Computed values

| formula | space group | system | method | result |
|---|---|---|---|---|
| LuB3O6 | C2 | - | DFT (PBE) | lowest q = 0 optical phonon frequency ν_opt (minus sign if imaginary) 123.4 cm⁻¹ |
| tetragonal ordered Al₀.₅Ga₀.₅P | #115 | uniaxial [110] strain of -0.75% | DFT-LDA | V/N 20.0 Å³/atom |